First-principles data

ωB97X-D3(BJ) gives gaseous Zr(NEt2)2⁺ (doublet, rearranged, cation of: bis(diethylamido)zirconium) a charge on the Zr atom from Hirshfeld population analysis (HPA) of 0.63 e and an integrated spin density on the Zr atom (Hirshfeld partitioning) of 0.92.
ωB97X-D3(BJ) gives gaseous ZrCp(NH2)3 (name: triamido(cyclopentadienyl)zirconium) a charge on the Zr atom from Hirshfeld population analysis (HPA) of 0.63 e, a total Hirshfeld charge of the cyclopentadienyl group of -0.02 e and a Hirshfeld q(NH2) per ligand of -0.20 e.
ωB97X-D3(BJ) gives gaseous Zr(vinyl)(OMe)3⁺ (doublet, cation of: trimethoxo(vinyl)zirconium) a charge on the Zr atom from Hirshfeld population analysis (HPA) of 0.91 e, a Hirshfeld charge on the vinyl group of 0.41 e, a net Hirshfeld charge per methoxo group of -0.10 e, an integrated spin density on the Zr atom (Hirshfeld partitioning) of 0.07, a Hirshfeld spin population of the vinyl group of 0.90 and a sum of Hirshfeld atomic spin populations within each methoxy group of 0.
ωB97X-D3(BJ) predicts that gaseous Zr(CF3)Cl3⁻ (doublet, anion of: trichloro(trifluoromethyl)zirconium) has a charge on the Zr atom from Hirshfeld population analysis (HPA) of 0.38 e, a total Hirshfeld charge of the CF₃ fragment of -0.44 e, a minimum Hirshfeld atomic charge q(Cl) of -0.33 e, a most positive chlorine Hirshfeld atomic charge of -0.31 e, an integrated spin density on the Zr atom (Hirshfeld partitioning) of 0.83 and a Hirshfeld spin population on the CF3 ligand of 0.06.
ωB97X-D3(BJ) gives gaseous ZrCl3(NEtMe) (name: trichloro(ethylmethylamido)zirconium) a charge on the Zr atom from Hirshfeld population analysis (HPA) of 0.62 e, a minimum Hirshfeld atomic charge q(Cl) of -0.22 e, a most positive chlorine Hirshfeld atomic charge of -0.19 e and a stockholder (Hirshfeld) charge on the ethyl(methyl)amido ligand of 0.00 e.
ωB97X-D3(BJ) gives gaseous Zr(NMe2)2(OH)2⁻ (doublet, anion of: bis(dimethylamido)dihydroxozirconium) (remark: the ion is at best metastable) a charge on the Zr atom from Hirshfeld population analysis (HPA) of 0.47 e, a Hirshfeld partial charge on each N(CH3)2 ligand of -0.41 e, a q_Hirshfeld per OH ligand of -0.32 e, an integrated spin density on the Zr atom (Hirshfeld partitioning) of 0.81, a Hirshfeld spin on each dimethylamide ligand of 0.06 and a Hirshfeld spin per OH ligand of 0.04.
ωB97X-D3(BJ) predicts that gaseous ZrCl3(NC4H8)⁺ (doublet, cation of: trichloro(pyrrolidino)zirconium) has a charge on the Zr atom from Hirshfeld population analysis (HPA) of 0.75 e, a Hirshfeld atomic charge of each Cl of -0.09 e, a Hirshfeld charge on the pyrrolidino ligand of 0.53 e, an integrated spin density on the Zr atom (Hirshfeld partitioning) of 0.04, a Hirshfeld spin population per Cl atom of 0.02 and a Hirshfeld spin population on the pyrrolidino ligand of 0.94.
ωB97X-D3(BJ) gives gaseous ZrO(OH)⁻ (singlet, anion of: hydroxooxozirconium) a charge on the Zr atom from Hirshfeld population analysis (HPA) of -0.14 e, a Hirshfeld charge of the monatomic O ligand on the Zr center of -0.57 e and a sum of Hirshfeld atomic charges over the OH ligand of -0.30 e.
ωB97X-D3(BJ) predicts that gaseous ZrI4 (name: zirconium tetraiodide) has a charge on the Zr atom from Hirshfeld population analysis (HPA) of 0.34 e and a Hirshfeld atomic charge of each I of -0.09 e.
ωB97X-D3(BJ) predicts that gaseous ZrF(NMe2)⁺ (doublet, cation of: (dimethylamido)fluorozirconium) has a charge on the Zr atom from Hirshfeld population analysis (HPA) of 1.04 e, a charge on the F atom from Hirshfeld population analysis (HPA) of -0.21 e, a dimethylamido ligand charge (Hirshfeld) of 0.17 e, an integrated spin density on the Zr atom (Hirshfeld partitioning) of 0.98, an integrated spin density on the F atom (Hirshfeld partitioning) of 0.01 and a sum of Hirshfeld atomic spin populations over the dimethylamido ligand of 0.01.
ωB97X-D3(BJ) predicts that gaseous ZrCp(NH2)3⁺ (doublet, cation of: triamido(cyclopentadienyl)zirconium) has a charge on the Zr atom from Hirshfeld population analysis (HPA) of 0.71 e, a total Hirshfeld charge of the cyclopentadienyl group of 0.24 e, a lowest Hirshfeld charge on a single amido ligand of -0.10 e, a highest net Hirshfeld charge of any amide (NH2) ligand of 0.25 e, an integrated spin density on the Zr atom (Hirshfeld partitioning) of -0.01 and a Hirshfeld spin population on the Cp ligand of 0.18.
ωB97X-D3(BJ) predicts that gaseous Zr(MeCp)(OMe) (name: methoxo(methylcyclopentadienyl)zirconium) has a charge on the Zr atom from Hirshfeld population analysis (HPA) of 0.37 e, a Hirshfeld charge on the MeCp ligand of -0.12 e, a sum of Hirshfeld atomic charges over the OCH3 ligand of -0.25 e, an integrated spin density on the Zr atom (Hirshfeld partitioning) of 1.73, a Hirshfeld spin population (Nα − Nβ) of the CpMe moiety of 0.24 and a Hirshfeld spin population on the methoxo ligand of 0.03.
ωB97X-D3(BJ) gives gaseous ZrCl3(OAc)⁻ (doublet, anion of: (acetato)trichlorozirconium) a charge on the Zr atom from Hirshfeld population analysis (HPA) of 0.41 e, a minimum Hirshfeld atomic charge q(Cl) of -0.37 e, a most positive chlorine Hirshfeld atomic charge of -0.33 e, a Hirshfeld charge on the acetato ligand of -0.38 e, an integrated spin density on the Zr atom (Hirshfeld partitioning) of 0.81 and a minimum stockholder (Hirshfeld) spin population at an individual Cl atom of 0.02.
ωB97X-D3(BJ) gives gaseous ZrCl4(thf)⁻ (doublet, anion of: tetrachloro(tetrahydrofuran)zirconium) a charge on the Zr atom from Hirshfeld population analysis (HPA) of 0.33 e, a minimum Hirshfeld atomic charge q(Cl) of -0.38 e, a most positive chlorine Hirshfeld atomic charge of -0.33 e, a Hirshfeld charge on the tetrahydrofuran ligand of 0.07 e, an integrated spin density on the Zr atom (Hirshfeld partitioning) of 0.79 and a minimum stockholder (Hirshfeld) spin population at an individual Cl atom of 0.02.
ωB97X-D3(BJ) predicts that gaseous Zr(NH2)(NMe2)2⁺ (singlet, cation of: amidobis(dimethylamido)zirconium) has a charge on the Zr atom from Hirshfeld population analysis (HPA) of 0.99 e, a net charge on the amido ligand from Hirshfeld population analysis of -0.10 e and a Hirshfeld partial charge on each N(CH3)2 ligand of 0.05 e.
ωB97X-D3(BJ) gives gaseous Zr(OMe)4 (name: tetramethoxozirconium) a charge on the Zr atom from Hirshfeld population analysis (HPA) of 0.87 e and a net Hirshfeld charge per methoxo group of -0.22 e.
ωB97X-D3(BJ) predicts that gaseous ZrF4(OMe2)⁻ (doublet, anion of: (dimethyl ether)tetrafluorozirconium) (remark: the ion is at best metastable) has a charge on the Zr atom from Hirshfeld population analysis (HPA) of 0.43 e, a minimum Hirshfeld atomic charge q(F) of -0.37 e, a most positive fluorine Hirshfeld atomic charge of -0.36 e, a Hirshfeld charge on the dimethyl ether ligand of 0.02 e, an integrated spin density on the Zr atom (Hirshfeld partitioning) of 0.87 and a minimum stockholder (Hirshfeld) spin population at an individual F atom of 0.02.
ωB97X-D3(BJ) predicts that gaseous Zr(NMe2)2(OH)⁻ (singlet, anion of: bis(dimethylamido)(hydroxo)zirconium) has a charge on the Zr atom from Hirshfeld population analysis (HPA) of 0.08 e, a Hirshfeld partial charge on each N(CH3)2 ligand of -0.36 e and a sum of Hirshfeld atomic charges over the OH ligand of -0.36 e.